DFT results

Compound; Space group; Functional; Result
chalcopyrite ZnGeP2; I-42d; MACE-MPA-0 (machine-learned potential); "arithmetic mean of the Voigt and Reuss shear moduli 33.74 GPa; polycrystalline Young's modulus (Hill) 88.00 GPa; second-order elastic constant C11 108.8 GPa; second-order elastic constant C12 57.94 GPa; second-order elastic constant C13 60.79 GPa; second-order elastic constant C33 98.14 GPa"
Sr6Pt2Pd; P-31m; MACE-MPA-0 (machine-learned potential); "arithmetic mean of the Voigt and Reuss shear moduli 11.73 GPa; polycrystalline Young's modulus (Hill) 30.52 GPa; second-order elastic constant C11 39.91 GPa; second-order elastic constant C12 18.51 GPa; second-order elastic constant C13 18.99 GPa; second-order elastic constant C33 36.86 GPa"
MgHgZn2Se3S; Cm; HSE06; "arithmetic mean of the Voigt and Reuss shear moduli 21.80 GPa; polycrystalline Young's modulus (Hill) 58.00 GPa; enthalpy of mixing ΔH_mix from the Cm end members MgHgZn2Se4 and MgHgZn2S4 -8.499 meV atom⁻¹; νH 0.330; longitudinal wave velocity of the polycrystalline aggregate 4.038 km/s; transverse elastic wave velocity in the polycrystal 2.033 km/s"
MoNbTa2W2; I4mm, #107; MACE-MPA-0 (machine-learned potential); "arithmetic mean of the Voigt and Reuss shear moduli 86.70 GPa; polycrystalline Young's modulus (Hill) 235.8 GPa; Γ-point frequency of the computational cell's topmost phonon branch 230.2 cm-1; enthalpy of mixing ΔH_mix from the P4/mmm end members Ta3W2Mo and Nb3W2Mo 1.851 meV atom⁻¹; νH 0.360; longitudinal wave velocity of the polycrystalline aggregate 5.154 km/s"